Computed values

| compound | space group | system | observed | theory | remark | result |
|---|---|---|---|---|---|---|
| (1 0 0)-oriented tetragonal BiSi₂NbO₈ surface | I-4m2, tetragonal | 3.4 Å thin film | - | GGA-PBE | - | ionization energy 6.5 eV |
| Y₂Si₂O₇ | - | slab cut parallel to the (110) plane, thickness ~11 Å, S replacing the outermost O atoms | - | GGA-PBE | - | ionization energy 6.6 eV |
| Sc2In2AlN5 | R3m | neutral In vacancy (site 2 of 2), 40-atom cell | - | HSE06+D3(BJ)-ATM | doubtful: the moment doesn't fit the electron count, so bands are partly filled on this k-mesh | computed widest gap near the Fermi level 2.753 eV; computed gap between filled and empty levels 0.000 eV; net spin moment of the cell 2 μB; largest spin moment on one atom 0.256 μB |
| NaO₂ | - | slab cut parallel to the (010) plane, thickness ~8 Å, S replacing the outermost O atoms | - | GGA-PBEsol | - | work function 4.8 eV |
| Cd2Hg3ZnSe3Te3 | Cm | - | - | r²SCAN | - | density 6.714 g/cm³; mean distance to the nearest neighbour 2.667 Å; lattice constant a 16.55 Å; lattice constant b 4.442 Å; lattice constant c 10.57 Å; β of the conventional cell 105.7 ° |
| monoclinic Bi₄SeS₃I₄ | Pm, monoclinic | - | - | LDA | doubtful: the cell and its end members may not have kept one structure | energy of mixing from BiSI and BiSeI in the Pnma structure 1.677 meV/atom |
| Ge7Si | P3m1 | - | - | MS2 | - | computed widest gap near the Fermi level 0.461 eV; computed gap between filled and empty levels 0.461 eV |
| FeSi-type RuSi | P2₁3, cubic | Ge on the Si site, substituted fraction x = 1/16 | - | LDA | doubtful: it includes the strain energy of another functional's geometry | substitution energy 0.8 eV |
| (1 1 0)-oriented tetragonal IrO₂ surface | P4₂/mnm, tetragonal | 9.6 Å thin film | - | RPBE | - | work function 6.0 eV |
| hexagonal Mo₃TiN₄ | P-6m2, hexagonal | - | - | PET-OMAD-S (machine-learned potential) | - | bulk modulus 317 GPa |
| tetragonal AuNa₂ | I4/mcm, tetragonal | - | - | LDA | - | energy of formation -0.2 eV/atom |
| (1 1 0)-oriented rocksalt TiN surface | Fm-3m, cubic | 7.4 Å thin film | TiN (Fm-3m): work function 3.75 eV | GGA-PBEsol | - | work function 3.1 eV |
| GeSi7 | Pm | Sn substituting for Ge, 1 in 4 | - | r²SCAN | doubtful: it includes the strain energy of another functional's geometry | substitution energy 0.6 eV |
| trigonal Ga₂AlIn₃P₃As₃ | P31m, trigonal | - | - | r²SCAN | - | computed smallest direct gap 0.456 eV |
| trigonal PtSnSe₄ | P-3m1, trigonal | Al on the Sn site, substituted fraction x = 1/4 | - | rev-vdW-DF2 | - | substitution energy -1.2 eV |
| tetragonal InTl₃S₄ | I422, tetragonal | - | - | PET-OMat-S (machine-learned potential) | - | highest zone-centre vibration of the computed cell 280.4 cm⁻¹ |